| Crystal | Symmetry | System | Theory | Result |
|---|---|---|---|---|
| LaSn2 | Cmmm | - | PBEsol with the coupling to phonons | Sommerfeld coefficient 5.92 mJ/(mol K²) |
| CuMg2SbS4 | R3m | - | r2SCAN | ε_elec from r2SCAN 9.19 |
| ordered Na0.5Li0.5HgAs | P-3m1 | temperature: 300, doping: 20 | a constant relaxation time in r2SCAN with spin-orbit coupling | Seebeck coefficient at 300 K and an electron concentration of 10²⁰ cm⁻³ in the constant relaxation time approximation -48 μV/K; thermopower at 300 K for hole doping of 10²⁰ cm⁻³ within the constant scattering time approximation 39 μV/K |
| lithium platinum antimonide LiPtSb | F-43m | - | r2SCAN | intrinsic resistivity at 300 K 12 uOhm cm |